Calculated properties

When substitutional Sb on the N site (Sb_N) in gallium nitride (GaN) (charge +2, spin 1, about C1 symmetry, nucleus: Ga with 3 N at 1.91 Å and 1 Sb at 2.55 Å, 2.55 Å from the atom with the most spin) is calculated with DD-PBE0 on HSE06 geometries (remark: the ground state is unsure; the isotropic part lacks core polarization), the isotropic ⁶⁹Ga hyperfine coupling a is -81.2 MHz and the axial ⁶⁹Ga hyperfine coupling b (A∥ = a + 2b) is 12.9 MHz.

We ran PBEsol on HSE06 geometries on Si on Ga's site next to interstitial O in β-Ga2O3 [C2/m] (charge 0, spin 1/2, on the Ga site with 4 O at a mean 1.84 Å, about C1 symmetry, nucleus: Ga with 6 O at 1.93 to 2.10 Å, 2.49 Å from the atom with the most spin) (remark: this charge is never the stable one; the isotropic part lacks core polarization) and found that its isotropic ⁶⁹Ga hyperfine coupling a is -20.7 MHz and its axial ⁶⁹Ga hyperfine coupling b (A∥ = a + 2b) is -0.62 MHz.

We ran r2SCAN on HSE06 geometries on Al on Ga's site next to a vacancy of Ga in InGaZnO4 [P2/m] (Ga and Zn ordered in rows, charge -2, spin 1/2, about Cs symmetry, nucleus: Ga with 4 O at 1.80 to 1.94 Å, 4.09 Å from the atom with the most spin, mean of 2 alike) (remark: the isotropic part lacks core polarization; in a test radical the isotropic part was over 25% off the all-electron value) and found that its isotropic ⁶⁹Ga hyperfine coupling a is -3.55 MHz and its axial ⁶⁹Ga hyperfine coupling b (A∥ = a + 2b) is 0.15 MHz.